| Crystal | Space group | Method | Sizes of the largest moments within atomic spheres (Co) [μB] |
|---|---|---|---|
| C14H26CoO20S2 | P-1 | HSE06 | 2.67 |